Calculated properties

amorphous Si3N4 with 4.3 F and 4.3 NH per nm², reaction N-H* + Hf(OtBu)4 → N-Hf(OtBu)3* + tBuOH (Hf(OtBu)4 = tetrakis(tert-butoxo)hafnium), 1.16 nm² cell | HSE06-D3(BJ)//r2SCAN+rVV10 (remark: not checked against measurements; its edge-sharing tetrahedra may be unusually reactive; one patch of a glass that a learned potential made; the slab has a lower form) | ΔE, separated reactants → adsorbed products -1.37 eV | reaction energy between isolated reactants and isolated products -0.63 eV | energy required to desorb the gaseous product 0.74 eV
H/Si(110) (1 H on each first-layer Si), reaction Si-H* + HfCl4 → Si-HfCl3* + HCl, slab cell with a surface area of 1.25 nm² | r2SCAN+rVV10 (remark: not checked against measurements) | ΔE, separated reactants → adsorbed products 1.42 eV | reaction energy between isolated reactants and isolated products 1.62 eV | energy required to desorb the gaseous product 0.20 eV
amorphous HfO$_{2}$ film surface with an areal OH density of 6.7/nm², reaction O-H* + MoCp2H2 → O-MoH2(C5H5)* + CpH (MoCp2H2 = bis(cyclopentadienyl)dihydridomolybdenum), slab cell with a surface area of 1.19 nm² | optB88-vdW//r2SCAN+rVV10 (remark: not checked against measurements; one patch of a glass that a learned potential made) | ΔE, separated reactants → adsorbed products 0.00 eV | reaction energy between isolated reactants and isolated products 1.19 eV | reaction energy between isolated reactants and isolated products, surface annealed 0.46 eV | energy required to desorb the gaseous product 1.19 eV
clean platinum (111) surface, reaction Ru(tmm)(CO)3 → C7H5O3Ru* + H* (by C-H scission; Ru(tmm)(CO)3 = tricarbonyl(trimethylenemethane)ruthenium) at a full inhibitor layer of butylphosphonic acid (bound by BuPO3H2 → PC4H10O3* + ½ H2; 4.8 per nm²), less one molecule per cell,, slab cell with a surface area of 1.67 nm² | optB88-vdW//r2SCAN+rVV10 (remark: not checked against measurements; the reference layer relaxed to a lower form) | ΔE, separated reactants → adsorbed products -0.70 eV